DFT results

At the M11-L level, VCu [P4/mmm, no. 123] shows a density of states within about 0.2 eV of the Fermi energy of 1.277 states/eV per atom and a mean Fermi velocity ⟨vF⟩ of 3.323 10⁵ m/s. At the HSEsol level, Y3Pd2In3 [P-62m, no. 189] shows a mean atomic volume of 22.7 Å^3/atom. At the PBEsol level, Ag15P4S16Cl3 [I-43d] (-3% biaxial strain in the (110) plane) (remark: doubtful: the cells may differ in a second way, such as a distortion that only some of them made, so their differences needn't come from the stated change) shows a calculated E_gap of 1.21 eV. According to PET-OMAD-S (machine-learned potential), In2AlAs3 [P-3m1, no. 164] has a mean atomic volume of 21.1 Å^3/atom.